Simulation summary

Calculations on Mn4SiO4(TeO3)Cl2 in P21/m with r2SCAN+U+rVV10 shifted to the HSE06 gap yield a refractive index n along [010] at λ = 589 nm of 1.92, a refractive index at 23° from [001] at a wavelength of 589 nm of 1.93 and a 589 nm refractive index along an indicatrix axis inclined at 19° to a of 2.01. With r2SCAN+rVV10 shifted to the HSE06 gap, we obtain for C<sub>12</sub>H<sub>26</sub>Cl<sub>2</sub>N<sub>2</sub>O<sub>4</sub>Pd in P-1 a refractive index at 33° from [001] at a wavelength of 589 nm of 1.64, a 589 nm refractive index along an indicatrix axis inclined at 29° to a of 1.73 and a refractive index at 589 nm in a direction 36° from the b axis of 1.74. With r2SCAN shifted to the HSE06 gap, we obtain for RhO(OH) in Pmn2<sub>1</sub> a refractive index n along [100] at λ = 589 nm of 2.77, a refractive index n along [010] at λ = 589 nm of 2.94 and an index of refraction for c-polarized light (589 nm) of 2.84. With r2SCAN+U shifted to the HSE06 gap, we obtain for TlCo<sub>2</sub>PaO<sub>6</sub> in Cmcm a refractive index n along [100] at λ = 589 nm of 2.18, a refractive index n along [010] at λ = 589 nm of 2.35 and an index of refraction for c-polarized light (589 nm) of 1.97. With r2SCAN shifted to the HSE06 gap, we obtain for stannite-type Cu<sub>2</sub>CoSnSe<sub>4</sub> a n<sub>o</sub>(589 nm) of 3.05 and an index of refraction for c-polarized light (589 nm) of 3.31. Calculations on Ra<sub>2</sub>MnF<sub>6</sub> in P-3m1 with r2SCAN+U shifted to the HSE06 gap yield a n<sub>o</sub>(589 nm) of 1.62 and an index of refraction for c-polarized light (589 nm) of 1.61. With r2SCAN shifted to the HSE06 gap, we obtain for Yb<sub>4</sub>Ge<sub>3</sub>O<sub>9</sub>F<sub>6</sub> in Cmcm a refractive index n along [100] at λ = 589 nm of 1.69, a refractive index n along [010] at λ = 589 nm of 1.68 and an index of refraction for c-polarized light (589 nm) of 1.65. Calculations on Cs<sub>2</sub>PaBr<sub>5</sub>F in I4mm with r2SCAN+rVV10 shifted to the HSE06 gap yield a n<sub>o</sub>(589 nm) of 1.73 and an index of refraction for c-polarized light (589 nm) of 1.70. With r2SCAN shifted to the HSE06 gap with spin–orbit coupling, we obtain for RbBiSiS<sub>4</sub> in P2<sub>1</sub>/c a 589 nm index of refraction with vibration direction nearly normal to (001) of 2.67, a refractive index n along [010] at λ = 589 nm of 2.91 and a 589 nm refractive index along an indicatrix axis inclined at 9° to a of 2.97. With r2SCAN+rVV10 shifted to the HSE06 gap, we obtain for Ra(OH)Cl·2H2O in P4/nmm a n<sub>o</sub>(589 nm) of 1.67 and an index of refraction for c-polarized light (589 nm) of 1.65. With r2SCAN shifted to the HSE06 gap with spin–orbit coupling, we obtain for Bi<sub>2</sub>ZnTiO<sub>6</sub> in P4mm a n<sub>o</sub>(589 nm) of 2.64 and an index of refraction for c-polarized light (589 nm) of 2.41. With r2SCAN+rVV10 shifted to the HSE06 gap, we obtain for PbBi2Po4 in R-3m a n<sub>o</sub>(589 nm) of 2.87 and an index of refraction for c-polarized light (589 nm) of 3.79. With r2SCAN shifted to the HSE06 gap, we obtain for Na<sub>2</sub>AgHgF<sub>8</sub> in P-1 a refractive index at 589 nm in a direction 47° from the b axis of 1.47, a 589 nm refractive index along an indicatrix axis inclined at 45° to a of 1.91 and a refractive index at 589 nm in a direction 43° from the b axis of 2.00. Calculations on LiCa<sub>2</sub>SiN<sub>3</sub> in P2<sub>1</sub>/c with r2SCAN shifted to the HSE06 gap yield a refractive index at 14° from [001] at a wavelength of 589 nm of 2.19, a 589 nm refractive index along an indicatrix axis inclined at 20° to a of 2.21 and a refractive index n along [010] at λ = 589 nm of 2.21. Calculations on Sc<sub>2</sub>WO<sub>6</sub> in P321 with r2SCAN shifted to the HSE06 gap yield a n<sub>o</sub>(589 nm) of 2.25 and an index of refraction for c-polarized light (589 nm) of 2.21. Calculations on CaInAlF<sub>6</sub> in P312 with r2SCAN shifted to the HSE06 gap yield a n<sub>o</sub>(589 nm) of 1.57 and an index of refraction for c-polarized light (589 nm) of 1.55. With r2SCAN shifted to the HSE06 gap, we obtain for Na<sub>3</sub>Sc<sub>2</sub>IrO<sub>6</sub> in C2/m an index of refraction at 589 nm for light polarized perpendicular to the ab-plane of 1.91, a refractive index n along [100] at λ = 589 nm of 2.10 and a refractive index n along [010] at λ = 589 nm of 2.11. Calculations on LiCuZrS3 in P21/m with r2SCAN shifted to the HSE06 gap yield a refractive index n at 589 nm for polarisation normal to (100) of 3.07, a refractive index n along [010] at λ = 589 nm of 3.31 and an index of refraction for c-polarized light (589 nm) of 3.79. With r2SCAN shifted to the HSE06 gap, we obtain for ordered Cd<sub>0.5</sub>Zn<sub>0.5</sub>O in Cm a 589 nm index of refraction with vibration direction nearly normal to (001) of 2.28, a 589 nm refractive index along an indicatrix axis inclined at 7° to a of 2.39 and a refractive index n along [010] at λ = 589 nm of 2.45. Calculations on CdH<sub>2</sub>Se<sub>2</sub>O<sub>8</sub> in P2<sub>1</sub>/c with r2SCAN shifted to the HSE06 gap yield a refractive index n along [010] at λ = 589 nm of 1.68, a 589 nm refractive index along an indicatrix axis inclined at 25° to a of 1.69 and a refractive index at 45° from [001] at a wavelength of 589 nm of 1.72. Calculations on Ba<sub>2</sub>Y(CO<sub>3</sub>)<sub>2</sub>F<sub>3</sub> in Pbcn with r2SCAN shifted to the HSE06 gap yield a refractive index n along [100] at λ = 589 nm of 1.67, a refractive index n along [010] at λ = 589 nm of 1.63 and an index of refraction for c-polarized light (589 nm) of 1.68. With r2SCAN shifted to the HSE06 gap, we obtain for Bi<sub>6</sub>GaNb<sub>3</sub>O<sub>18</sub> in P1 a refractive index at 22° from [001] at a wavelength of 589 nm of 2.36, a refractive index at 589 nm in a direction 21° from the b axis of 2.40 and a 589 nm refractive index along an indicatrix axis inclined at 7° to a of 2.43. Calculations on beta-BaZrF<sub>6</sub> with r2SCAN shifted to the HSE06 gap yield a refractive index n along [100] at λ = 589 nm of 1.55, a refractive index n along [010] at λ = 589 nm of 1.57 and an index of refraction for c-polarized light (589 nm) of 1.55. Calculations on NaTl2UCl6 in C2/m with r2SCAN+U shifted to the HSE06 gap yield a refractive index n for 589 nm light polarised nearly normal to the b–c plane of 1.90, a refractive index n along [010] at λ = 589 nm of 1.90 and a refractive index at 10° from [001] at a wavelength of 589 nm of 1.93. Calculations on Y2ZnTe4 in Pnma with r2SCAN+rVV10 shifted to the HSE06 gap yield a refractive index n along [100] at λ = 589 nm of 3.24, a refractive index n along [010] at λ = 589 nm of 3.29 and an index of refraction for c-polarized light (589 nm) of 3.25. Calculations on Na<sub>3</sub>Ag<sub>3</sub>HgCl<sub>8</sub> in R-3m with r2SCAN shifted to the HSE06 gap yield a n<sub>o</sub>(589 nm) of 1.84 and an index of refraction for c-polarized light (589 nm) of 1.86. With r2SCAN+rVV10 shifted to the HSE06 gap, we obtain for C20H16MnN6O10 in P-1 a 589 nm refractive index along an indicatrix axis inclined at 14° to a of 1.50, a refractive index at 38° from [001] at a wavelength of 589 nm of 1.90 and a refractive index at 589 nm in a direction 40° from the b axis of 1.97. Calculations on AuRhO2 in P63/mmc with r2SCAN shifted to the HSE06 gap yield a n<sub>o</sub>(589 nm) of 3.72 and an index of refraction for c-polarized light (589 nm) of 3.38. With r2SCAN shifted to the HSE06 gap, we obtain for CuRhSe<sub>2</sub> in R-3m a n<sub>o</sub>(589 nm) of 4.40 and an index of refraction for c-polarized light (589 nm) of 4.50. With r2SCAN+U shifted to the HSE06 gap, we obtain for rutile MnF2 in P42/mnm a n<sub>o</sub>(589 nm) of 1.50 and an index of refraction for c-polarized light (589 nm) of 1.52. When it is measured, the refractive index is 1.4706 (at 632 nm, in the basal plane, 300 K) and the refractive index is 1.4992 (at 632 nm, along c, 300 K). Calculations on NaInGeS<sub>3</sub> in P2<sub>1</sub>/m with r2SCAN+rVV10 shifted to the HSE06 gap yield a 589 nm refractive index along an indicatrix axis inclined at 49° to a of 2.56, a refractive index at 38° from [001] at a wavelength of 589 nm of 2.92 and a refractive index n along [010] at λ = 589 nm of 3.28. Calculations on CsTi(C<sub>2</sub>O<sub>4</sub>)<sub>2</sub>·5H<sub>2</sub>O in P2<sub>1</sub>/m with r2SCAN+U+rVV10 shifted to the HSE06 gap yield a 589 nm refractive index along an indicatrix axis inclined at 20° to a of 1.53, a refractive index at 13° from [001] at a wavelength of 589 nm of 1.65 and a refractive index n along [010] at λ = 589 nm of 1.87.